aqueous conversion of [Ni(C2O4)(OH)(H2O)3]⁻ (octahedral, triplet, ligand bound by 2 carboxyl O) to [Ni(C2O4)(OH)(H2O)2]⁻ (square pyramidal, triplet, ligand bound by 2 carboxyl O), balanced by liquid water; ligand, in any protonation state: oxalate by ωB97M-V/SMD//B3LYP-D4 with no outer waters (remark: not checked against measurements) → change in standard Gibbs free energy at 25 °C 13.5 kJ/mol
hexagonal InN [P63mc], slip by 1/3[-12-10] on the (10-10) plane, slip plane between atomic planes 2.05 Å apart, n = 2×10²⁰ cm⁻³ by r2SCAN → length of the slip vector, b 3.548 Å
bilayer of H-MoSTe (S-Mo-Te from the bottom) on WSe2 in AbA BcB stacking, anion positions in capital letters, lowest plane first, strained to remove the lattice mismatch by rev-vdW-DF2 (remark: not checked against measurements) → dipole potential step (upper vacuum relative to lower vacuum) 1251.0 mV, ω_shear (rigid layers) 18.3 cm^-1, rigid-layer LBM frequency 29.1 cm^-1
Lu-substituted GaN in the layered hexagonal phase, kept flat, with Lu at 41.7% cation-site occupancy, σ = 0, single SQS configuration, Ga28Lu20N48 by r2SCAN+rVV10 (remark: not checked against measurements) → cell parameter a 3.571 Å, cell parameter c 4.670 Å
Cu self-adatom on Cu(100) in the presence of 0.25 ML N by r2SCAN+rVV10 (remark: the added element's arrangement is assumed) → closest Cu separation at the diffusion saddle point (lowest-barrier hop) 2.29 Å, elevation above the unadsorbed surface's outermost atom at the activated state of the easiest hop 1.39 Å, Bader charge at the saddle point of the lowest-barrier hop 0.18 e, absolute Hirshfeld spin moment of the adatom at the saddle point of the easiest hop 0.00 Bohr magnetons
hexagonal La2O3(0001) surface with a hydroxyl density of 10.0 OH/nm², inhibitor layer of aniline (bound by aniline + OH* → C6H6N* + H2O), simulation cell cross-section 1.20 nm² by ωB97M-V//r2SCAN+rVV10 (remark: r2SCAN+rVV10 missed its lab check on layers' densities and losses; sensitive to the site; the full layer is unfavourable at 200 °C and 100 Pa; the slab has a lower form) → reaction energy per newly adsorbed molecule as the surface density rises from 2.5 to 3.3 molecules/nm² 0.56 eV, reaction energy per newly adsorbed molecule as the surface density rises from 3.3 to 4.2 molecules/nm² 1.03 eV
adsorbed BH on the (10-15) surface of ruthenium, cell cross-section 1.35 nm^2 by optB88-vdW//rev-vdW-DF2 → average formation energy per adsorbed species at 0.7 per square nanometre, relative to BH3 and H2 in the gas phase -2.02 eV, average formation energy per adsorbed species at 3.0 per square nanometre, relative to BH3 and H2 in the gas phase -2.01 eV, average formation energy per adsorbed species at 5.9 per square nanometre, relative to BH3 and H2 in the gas phase -1.95 eV, average formation energy per adsorbed species at 11.8 per square nanometre, relative to BH3 and H2 in the gas phase -1.79 eV, average formation energy per adsorbed species at 14.8 per square nanometre, relative to BH3 and H2 in the gas phase -1.74 eV, average formation energy per adsorbed species at 17.7 per square nanometre, relative to BH3 and H2 in the gas phase -1.67 eV
zinc-blende AlAs [F-43m], interstitial F by HSE06 → r_min(F–Al), charge state q = +1 1.74 Å, r_min(F–Al), charge state q = -1 2.06 Å
antipolar Pbca ZrO2 (011) slab in vacuum (12 cation layers), pristine surface, indexed using lattice parameters 10.1, 5.3 and 5.1 Å by r2SCAN+rVV10 (remark: this method missed its lab check) → cation interlayer relaxation Δd_1,2 vs. bulk (counted from the surface inward, top and bottom averaged) -10.1 %, cation interlayer relaxation Δd_2,3 vs. bulk (counted from the surface inward, top and bottom averaged) 3.2 %, cation interlayer relaxation Δd_3,4 vs. bulk (counted from the surface inward, top and bottom averaged) 0.0 %, cation interlayer relaxation Δd_4,5 vs. bulk (counted from the surface inward, top and bottom averaged) 0.1 %, cation interlayer relaxation Δd_5,6 vs. bulk (counted from the surface inward, top and bottom averaged) -0.3 %, cation interlayer relaxation Δd_6,7 vs. bulk (counted from the surface inward, top and bottom averaged) 0.2 %
the first transition state in the aqueous cleavage of the Si-O bond of SiF3-OSi(OH)F2 (a cluster model of SiO2) by HF, 3 further explicit waters, etchant at 1 mol/L, associative path; at this point: Si-F forms and H transfer by ωB97M-V/SMD//B3LYP-D4 → Wiberg bond index of the Si–O bond to the leaving group 0.73, intrinsic atomic orbital (IAO) charge on the Si center 2.12 e, IAO charge on the leaving O -1.02 e, Wiberg index for the partially formed Si-F bond 0.14
single Sn adatom on suspended graphene containing a triple vacancy by RPBE on r2SCAN+rVV10 geometries (remark: the same calculation in r2SCAN+rVV10 missed its lab check) → E_ads at the most favorable site, referenced to the isolated atom, positive for binding 3.52 eV, relative energy of the permeation transition state (reference: isolated atom) -2.38 eV, energy change from an adatom on the pristine sheet to the most stable site -3.55 eV, energy relative to an adatom on the pristine sheet at the transition state for passing through -2.41 eV
added chlorine atom in amorphous WN, avg. over cells, w/o ZPE by r2SCAN (remark: not checked against measurements; leaves out a cell with no converged saddle; for H in metallic glasses such barriers are mostly above the measured ones; a learned potential made the glass) → per-atom activation energy of the permeation coefficient with Cl2 gas as the reference state 4.99 eV
Ge(100)-(2×1), with one OH and one H on each dimer, and every OH on the same side of the row, band of the torsion of OH bonded to Ge (the lower in wavenumber of 2 such; one mode per cell) at the reacting site after the step O-H* + SiMe3(NMe2) → O-SiMe3* + HNMe2, 1.3 nm² cell by PBEsol (remark: not checked against measurements; the product may have lower forms; rough, from few k-points) → integrated IR absorption intensity per cell, summed over both in-plane polarisations 54 km/mol
a-In-Zn-O (cation ratio In:Zn = 1:3), O atom (bonded to 2 In and 2 Zn; 3.43 Å from the defect) at interstitial H (charge +1; as a hydroxyl; nearest metals Zn at 2.5 Å, In at 2.6 Å, Zn at 2.6 Å, Zn at 2.6 Å and Zn at 2.6 Å) by r2SCAN (remark: not checked against measurements; a learned potential made the glass; without the cell's charged background, about 0.2 eV higher per unit of positive charge; with the core hole its sign may differ) → initial-state oxygen 1s core-electron binding energy minus its mean value in the film without defects 0.08 eV, defect-induced initial-state shift in the O 1s binding energy of the same atom -0.01 eV
4H-SiC [P63mc], Si-site vacancy adjacent to F replacing C (V_Si–F_C), at the hexagonal C site and the quasi-cubic Si site, total magnetic moment 0 μB (charge -1) and 1 μB (charge -2), metastable state of charge -2 by DD-r2SCAN (remark: a lower electronic state was found; such values missed their lab check) → vertical emission energy for radiative capture of an electron by the defect in charge state -1 0.15 eV, Franck-Condon photoionization energy for electron release from charge -2 1.43 eV, photon energy of vertical emission on hole capture at charge -2, if radiative 2.07 eV, vertical photoionisation energy for hole release from charge state -1 3.35 eV
gaseous WH5⁻, triplet, anion of: tungsten pentahydride by PBE0-D3(BJ)//ωB97X-D3(BJ) (remark: the singlet is spin-contaminated, so the true gap is probably about twice this) → S–T gap E_singlet − E_triplet (without ZPVE) 0.25 eV